First-principles data

Crystal, Case, Functional, Remark, Average length of the bonds undergoing the stretching vibration [Å]
α-cristobalite SiO2(101) surface with 4.9 single silanol groups per nm², "band of the Si-O stretch of OH bonded to Si (the higher in wavenumber of 2 such; one mode per cell) at the reacting site after the step O-H* + Hf(MeCp)2Me(OMe) → O-Hf(MeCp)Me(OMe)* + MeCpH, 1.6 nm² surface cell", DFT (PBEsol), the product may have lower forms, 1.624